First-principles data

At the DFT-HSE06 level, V_O–H complex near the a-HfO$_{2}$/a-InGaZn$_{4}$O$_{7}$ interface (0.9 Å into the amorphous InGaZn4O7 from interface 2) (remark: one site in one model; a nearby site is lower; a lower state of another sort isn't counted; a lower structure may be missing; the passivant doesn't stay bonded at the defect; its depth differs with its charge; not checked against measurements) shows a binding energy (positive if bound) relative to interstitial H 5.8 Å into the amorphous InGaZn$_{4}$O$_{7}$, Fermi level at the VBM of amorphous InGaZn$_{4}$O$_{7}$ of 0.53 eV.